Computed values

At the r2SCAN level, triclinic Sr₂Ru₃O₁₀(11̄2) (space group P1) shows an E_surf of 0.59 J m-2.